{"formula": "bilayer GaSe-structure Ga₂SeTe in AbbA BccB stacking with Se faces meeting at the interface (Te-Ga-Ga-Se below, Se-Ga-Ga-Te above)", "case": "sites lettered from the bottom, anions in capitals", "xc": "rev-vdW-DF2 with spin-orbit coupling", "remark": "not checked against measurements", "mean electrostatic potential at the upper layer's atoms minus the lower's [mV]": -15.6}